We ran r2SCAN-D4//ωB97X-D3(BJ) on gaseous CrCp⁻ (septet, anion of: (cyclopentadienyl)chromium) (remark: the quintet is spin-contaminated, so the true gap may differ much) and found that its electronic energy of the quintet relative to the septet is 0.73 eV. We ran PBE0-D3(BJ)//ωB97X-D3(BJ) on gaseous MoCp⁻ (septet, anion of: (cyclopentadienyl)molybdenum) (remark: the quintet is spin-contaminated, so the true gap may differ much) and found that its electronic energy of the quintet relative to the septet is 0.63 eV. We ran ωB97M-V//ωB97X-D3(BJ) on gaseous MoCl⁻ (septet, anion of: molybdenum monochloride) (remark: the quintet is spin-contaminated, so the true gap may differ much; a ground state's spin is unsure) and found that its electronic energy of the quintet relative to the septet is 0.10 eV. We ran B2GP-PLYP-D3(BJ)//ωB97X-D3(BJ) on gaseous Mo(MeCp)⁻ (septet, anion of: (methylcyclopentadienyl)molybdenum) (remark: the quintet is spin-contaminated, so the true gap may differ much) and found that its electronic energy of the quintet relative to the septet is 0.52 eV.